Simulation summary

SevenNet-l3i5 (machine-learned potential) gives FePd (iron palladium) (R-3m, rhombohedral) a G_Hill of 36.99 GPa, an E_Hill of 104.1 GPa, an elastic constant C11 of 276.6 GPa, an elastic constant C12 of 172.1 GPa, an elastic constant C13 of 154.3 GPa and an elastic constant C33 of 198.1 GPa.
rVV10 gives ScSiSe3 (P-31m) a G_Hill of 18.49 GPa, an E_Hill of 46.60 GPa, an elastic constant C11 of 97.86 GPa, an elastic constant C12 of 24.67 GPa and an elastic constant C13 of 11.42 GPa.
SevenNet-l3i5 (machine-learned potential) predicts that ZrCo3 (Pm-3m) has a G_Hill of 42.52 GPa, an E_Hill of 118.2 GPa, an elastic constant C11 of 215.6 GPa, an elastic constant C12 of 162.0 GPa, an elastic constant C44 of 57.93 GPa and a polycrystalline Poisson's ratio ν (Hill average) of 0.390.
CHGNet 0.3.0 (machine-learned potential) predicts that MnCoF6 (R-3, rhombohedral) has a G_Hill of 22.56 GPa, an E_Hill of 55.04 GPa, an elastic constant C11 of 56.62 GPa, an elastic constant C12 of 4.62 GPa, an elastic constant C13 of 30.77 GPa and an elastic constant C33 of 68.57 GPa.
PET-OMat-S (machine-learned potential) predicts that SnHgCu2S2Se2 (P1, triclinic) has a G_Hill of 21.29 GPa, an E_Hill of 56.62 GPa, a largest normal-mode wavenumber at the simulation cell's Brillouin-zone center of 300.1 cm^-1, a relative energy vs. Fmm2 ordering of 8.742 meV per atom, a polycrystalline Poisson's ratio ν (Hill average) of 0.330 and a longitudinal wave speed cL in a polycrystal of 3.775 km s⁻¹.
PET-OMat-S (machine-learned potential) gives AuTi5 (P4/mmm, tetragonal) a G_Hill of 47.32 GPa, an E_Hill of 123.4 GPa, an elastic constant C11 of 170.2 GPa, an elastic constant C12 of 53.14 GPa, an elastic constant C13 of 87.57 GPa and an elastic constant C33 of 145.1 GPa.
MACE-MPA-0 (machine-learned potential) predicts that Sc5Ag4Zn (P4/mmm) has a G_Hill of 34.13 GPa, an E_Hill of 88.05 GPa, an elastic constant C11 of 94.95 GPa, an elastic constant C12 of 55.33 GPa, an elastic constant C13 of 56.91 GPa and an elastic constant C33 of 100.8 GPa.
SevenNet-l3i5 (machine-learned potential) predicts that Pb3CdSSe3 (Immm, orthorhombic) (Imm2 configuration, 42% heteroatomic pairs) has a G_Hill of 17.41 GPa, an E_Hill of 44.85 GPa, a largest normal-mode wavenumber at the simulation cell's Brillouin-zone center of 193.2 cm^-1, a relative energy vs. Amm2 ordering of 1.897 meV per atom, a polycrystalline Poisson's ratio ν (Hill average) of 0.288 and a longitudinal wave speed cL in a polycrystal of 2.799 km s⁻¹.
r²SCAN predicts that RhSr2H5 (I4mm, tetragonal) has a G_Hill of 30.24 GPa, an E_Hill of 74.05 GPa, an elastic constant C11 of 78.87 GPa, an elastic constant C12 of 32.19 GPa and an elastic constant C13 of 21.61 GPa.
PET-OMat-S (machine-learned potential) gives ZnKSbBr2Cl4 (C2, monoclinic) a G_Hill of 5.13 GPa, an E_Hill of 13.79 GPa, a polycrystalline Poisson's ratio ν (Hill average) of 0.343, a longitudinal wave speed cL in a polycrystal of 2.665 km s⁻¹, a S-wave velocity of the polycrystalline material of 1.303 km s⁻¹ and a Debye temperature derived from elastic moduli of 136.9 K.
PET-MAD-S 1.6 (machine-learned potential) gives Tl3BiTe4 (I4/mmm) a G_Hill of 12.63 GPa, an E_Hill of 33.86 GPa, an elastic constant C11 of 71.59 GPa, an elastic constant C12 of 28.05 GPa, an elastic constant C13 of 15.35 GPa and an elastic constant C33 of 61.99 GPa.
BEEF-vdW gives LuCuO2 (P63/mmc) a G_Hill of 38.10 GPa, an E_Hill of 103.0 GPa, an elastic constant C11 of 178.7 GPa, an elastic constant C12 of 55.84 GPa and an elastic constant C13 of 82.92 GPa.
GFN1-xTB (tight binding) predicts that In5Ga2N7 (R3m) has a G_Hill of 34.05 GPa, an E_Hill of 89.74 GPa, an elastic constant C11 of 128.1 GPa, an elastic constant C12 of 58.15 GPa, an elastic constant C13 of 55.41 GPa and an elastic constant C33 of 144.9 GPa.
PET-MAD-S 1.6 (machine-learned potential) predicts that ZnNi3O7 (R-3, rhombohedral) has a G_Hill of 47.82 GPa, an E_Hill of 125.8 GPa, an elastic constant C11 of 315.4 GPa, an elastic constant C12 of 92.43 GPa, an elastic constant C13 of 56.11 GPa and an elastic constant C33 of 115.4 GPa.
PET-OMat-S (machine-learned potential) gives Al2TaC2 (C2/c) a G_Hill of 39.00 GPa, an E_Hill of 106.9 GPa, a polycrystalline Poisson's ratio ν (Hill average) of 0.371, a longitudinal wave speed cL in a polycrystal of 5.135 km s⁻¹, a S-wave velocity of the polycrystalline material of 2.325 km s⁻¹ and a Debye temperature derived from elastic moduli of 341.7 K.
PET-OMat-S (machine-learned potential) gives FeLaCN (P4/nmm, tetragonal) a G_Hill of 67.60 GPa, an E_Hill of 178.9 GPa, an elastic constant C11 of 248.9 GPa, an elastic constant C12 of 159.1 GPa, an elastic constant C13 of 116.8 GPa and an elastic constant C33 of 239.2 GPa.
SevenNet-l3i5 (machine-learned potential) gives Sn3Ca2O8 (C2/m, monoclinic) a G_Hill of 43.33 GPa, an E_Hill of 114.4 GPa, a polycrystalline Poisson's ratio ν (Hill average) of 0.320, a longitudinal wave speed cL in a polycrystal of 5.718 km s⁻¹, a S-wave velocity of the polycrystalline material of 2.941 km s⁻¹ and a Debye temperature derived from elastic moduli of 403.1 K.
PBEsol gives HgSrS2O8 (R-3, rhombohedral) a G_Hill of 19.23 GPa, an E_Hill of 52.21 GPa, an elastic constant C11 of 100.5 GPa, an elastic constant C12 of 55.31 GPa and an elastic constant C13 of 46.12 GPa.
PET-OMat-S (machine-learned potential) gives PbGe14Si (P3m1, trigonal) a G_Hill of 34.76 GPa, an E_Hill of 85.50 GPa, an elastic constant C11 of 100.5 GPa, an elastic constant C12 of 28.31 GPa, an elastic constant C13 of 26.79 GPa and an elastic constant C33 of 110.1 GPa.
PET-OMat-S (machine-learned potential) predicts that Pt2FeTi (I4/mmm, tetragonal) has a G_Hill of 97.44 GPa, an E_Hill of 243.2 GPa, an elastic constant C11 of 230.5 GPa, an elastic constant C12 of 128.3 GPa, an elastic constant C13 of 107.8 GPa and an elastic constant C33 of 301.9 GPa.
PET-OMat-S (machine-learned potential) gives Sn2NiCoCa (I-4m2, tetragonal) a G_Hill of 8.72 GPa, an E_Hill of 25.05 GPa, an elastic constant C11 of 89.13 GPa, an elastic constant C12 of 37.74 GPa, an elastic constant C13 of 66.18 GPa and an elastic constant C33 of 106.7 GPa.
GFN1-xTB (tight binding) predicts that GeSi4 (I41/amd, tetragonal) has a G_Hill of 43.46 GPa, an E_Hill of 110.8 GPa, an elastic constant C11 of 146.5 GPa, an elastic constant C12 of 38.69 GPa, an elastic constant C13 of 60.67 GPa and an elastic constant C33 of 122.7 GPa. In the lab, Si0.8Ge0.2 (alloy, Fd-3m) shows a Young's modulus of 141 GPa (polycrystal, n-type, ball milled, spark plasma sintered, nanoindentation).
HSE12 gives CuV (Pm-3m, cubic) (remark: doubtful: the cell is unstable against strain in DFT) a G_Hill of 45.50 GPa, an E_Hill of 125.4 GPa, an elastic constant C11 of 191.8 GPa, an elastic constant C12 of 161.2 GPa, an elastic constant C44 of 90.62 GPa and a polycrystalline Poisson's ratio ν (Hill average) of 0.378.
r²SCAN+rVV10 gives ZrHfSnSe6 (P3m1) a G_Hill of 22.00 GPa, an E_Hill of 54.27 GPa, an elastic constant C11 of 119.5 GPa, an elastic constant C12 of 26.95 GPa and an elastic constant C13 of 9.65 GPa.
PET-MAD-S 1.6 (machine-learned potential) predicts that AlTlPo2 (I4/mcm, tetragonal) has a G_Hill of 11.29 GPa, an E_Hill of 29.10 GPa, an elastic constant C11 of 30.05 GPa, an elastic constant C12 of 16.30 GPa, an elastic constant C13 of 16.23 GPa and an elastic constant C33 of 56.88 GPa.
SevenNet-l3i5 (machine-learned potential) predicts that Al4InP4As (Imm2, orthorhombic) has a G_Hill of 36.22 GPa, an E_Hill of 93.12 GPa, a polycrystalline Poisson's ratio ν (Hill average) of 0.285, a HV (empirical estimate) of 5.469 GPa, a longitudinal wave speed cL in a polycrystal of 6.208 km s⁻¹ and a S-wave velocity of the polycrystalline material of 3.402 km s⁻¹.
vdW-DF2 predicts that AuI (Cmcm) has a G_Hill of 3.63 GPa, an E_Hill of 9.62 GPa and a polycrystalline Poisson's ratio ν (Hill average) of 0.325.
PET-OMat-S (machine-learned potential) predicts that Al2YLa (Fm-3m, cubic) has a G_Hill of 33.55 GPa, an E_Hill of 83.80 GPa, a total-energy difference E − E_P4/mmm of 6.89 meV per atom, a polycrystalline Poisson's ratio ν (Hill average) of 0.249, a longitudinal wave speed cL in a polycrystal of 4.669 km s⁻¹ and a S-wave velocity of the polycrystalline material of 2.700 km s⁻¹.
PET-OMat-S (machine-learned potential) predicts that NiCo2Fe5 (R3m, rhombohedral) has a G_Hill of 74.15 GPa, an E_Hill of 194.6 GPa, an elastic constant C11 of 304.4 GPa, an elastic constant C12 of 125.0 GPa, an elastic constant C13 of 91.16 GPa and an elastic constant C33 of 333.5 GPa.
PET-OMAD-S (machine-learned potential) gives Ga2CaSe2Te2 (Cccm, orthorhombic) a G_Hill of 17.17 GPa, an E_Hill of 43.60 GPa, a polycrystalline Poisson's ratio ν (Hill average) of 0.270, a longitudinal wave speed cL in a polycrystal of 3.259 km s⁻¹, a S-wave velocity of the polycrystalline material of 1.830 km s⁻¹ and a Debye temperature derived from elastic moduli of 201.1 K.
PET-OMat-S (machine-learned potential) gives CdHgGe2P3As (P1) a G_Hill of 32.03 GPa, an E_Hill of 81.50 GPa, a polycrystalline Poisson's ratio ν (Hill average) of 0.272, a longitudinal wave speed cL in a polycrystal of 4.342 km s⁻¹, a S-wave velocity of the polycrystalline material of 2.430 km s⁻¹ and a Debye temperature derived from elastic moduli of 279.3 K.
SevenNet-0+D3(BJ) (machine-learned potential) gives SnSi5N8 (F-43m, cubic) a G_Hill of 145.3 GPa, an E_Hill of 376.5 GPa, an elastic constant C11 of 404.3 GPa, an elastic constant C12 of 258.8 GPa, an elastic constant C44 of 230.2 GPa and a polycrystalline Poisson's ratio ν (Hill average) of 0.296.